Calculated properties

Within DFT-r2SCAN, In2ZnAg (space group R-3m) is found to have an elastic constant (C11) of 61.9 GPa, an elastic constant (C12) of 56.4 GPa, an elastic constant (C13) of 50.1 GPa, an elastic constant (C33) of 130 GPa, an elastic constant (C44) of 31.1 GPa and an elastic constant (C14) of -3.0 GPa.
Within DFT-r2SCAN, AlZnY (space group Pnma) is found to have an elastic constant (C44) of 71.0 GPa, an elastic constant (C55) of 60.9 GPa and an elastic constant (C66) of 64.1 GPa.
TaInCa2O6 (space group C2/m) was studied in DFT-r2SCAN, where its elastic constant (C11) equals 282 GPa, its elastic constant (C12) equals 90.5 GPa, its elastic constant (C13) equals 127 GPa, its elastic constant (C22) equals 276 GPa, its elastic constant (C23) equals 121 GPa and its elastic constant (C33) equals 287 GPa.
C16H18N2O9 (space group P1) was studied in r²SCAN+rVV10, where its elastic constant (C44) equals 11.6 GPa, its elastic constant (C55) equals 3.7 GPa, its elastic constant (C66) equals 9.0 GPa, its elastic constant (C14) equals -0.2 GPa, its elastic constant (C15) equals 0.8 GPa and its elastic constant (C16) equals -0.6 GPa.
TiCrO4 (space group P2/c) was studied in r²SCAN+U, where its elastic constant (C46) equals 0.1 GPa.
RhNiBa2 (space group R3m) was studied in r²SCAN+rVV10 (remark: elastically unstable), where its elastic constant (C11) equals 72.0 GPa, its elastic constant (C12) equals 34.0 GPa, its elastic constant (C13) equals 3.1 GPa, its elastic constant (C33) equals 23.6 GPa, its elastic constant (C44) equals -0.7 GPa and its elastic constant (C14) equals 0.1 GPa.
Within DFT-r2SCAN, Gd2Ru3Ge5 (space group Ibam) is found to have an elastic constant (C44) of 91.0 GPa, an elastic constant (C55) of 58.7 GPa and an elastic constant (C66) of 73.2 GPa.
Within DFT-r2SCAN, Ca3ScRhO6 (space group R-3c) is found to have an elastic constant (C11) of 207 GPa, an elastic constant (C12) of 93.5 GPa, an elastic constant (C13) of 78.2 GPa, an elastic constant (C33) of 297 GPa, an elastic constant (C44) of 70.6 GPa and an elastic constant (C14) of 15.8 GPa.